DFT results

orthorhombic ordered Si₀.₅Ge₀.₅(100) surface (Pmma), 9.9-Å-thick slab passivated with hydrogen by optB86b-vdW → EA 3.6 eV